Compound	Case	Method	Remark	Result
hydrogen at an interstitial site near the interface of nitrided SiO$_2$ with the polar basal faces of 4H-SiC	defect 0.2 Å deep in amorphous SiO$_2$ from interface no. 2, nitridated SiO$_2$ on the C face of (000-1) 4H-SiC, bonding to 1 N at net charge +1 and 1 C at -1	r²SCAN	one site in one model; includes a wider rearrangement of the stack; its rebonding leaves an atom further out short of a bond; the same calculation in HSE06 missed its lab check	U_eff (q = 0) 0.14 eV
C at an interstitial site near the interface between (0001)-oriented 4H-SiC and its Al$_2$O$_3$ overlayer	3.1 Å past interface 1 into amorphous Al$_2$O$_3$ on the 4H-SiC(0001) Si face, bonds to 1 Al and 2 O when charged +2, to 4 Al when charged -4	r²SCAN	one site in one model; includes a wider rearrangement of the stack; its depth differs with its charge; the same calculation in HSE06 missed its lab check	U_eff (q = -1) 0.28 eV
H interstitial at SiO$_2$/polar GaN interfaces	Ga-face (0001) GaN against a-SiO$_2$, interface 1, 1.8 Å into the amorphous side, neighbours 1 O (charge +1) or 1 Si (charge -1)	HSE	one site in one model; includes a wider rearrangement of the stack; the H stays a proton, with its electrons on the stack's own atoms; its depth differs with its charge; this method missed its lab check	U_eff (q = 0) -1.74 eV